Simulation summary

According to DFT-PBEsol, the (100) surface of marcasite-type RuAs2 (Pnnm) (13.6 Å film) has an electron work function of 4.82 eV. According to DFT-PBE, a (001) thin film of intermetallic WMo (film thickness ~10 Å, {211}-oriented with respect to the parent cubic axes, Nb in place of the outermost W) has an electron work function of 3.62 eV. According to DFT-PBE, the intermetallic TiNiCuZn(110) surface (P4mm, tetragonal) (4.3 Å thick film) has an electron work function of 4.21 eV. At the DFT-PBE level, the intermetallic AgAl(11-20) surface (R-3m, rhombohedral) (8.9 Å thick film) shows an electron work function of 4.05 eV. At the DFT (LDA) level, a (10-11) thin film of antimony (Sb) (approx. thickness 11 Å, Sn instead of the outermost Sb) (remark: doubtful: the cells may differ in a second way, such as a distortion that only some of them made, so their differences needn't come from the stated change) shows an electron work function of 4.61 eV. At the DFT-r2SCAN level, a (111) film of AuCu3 (about 11 Å thick, with Ag for the outermost Cu) shows an electron work function of 4.74 eV. At the rev-vdW-DF2 level, an isolated sheet of TiPtSe2Te2 (Pm, monoclinic) (2L) (remark: doubtful) shows an electron work function of 4.54 eV. According to DFT-PBEsol, the intermetallic LiHg3(0001) surface (P63/mmc, hexagonal) (7.2 Å thick film) has an electron work function of 4.11 eV.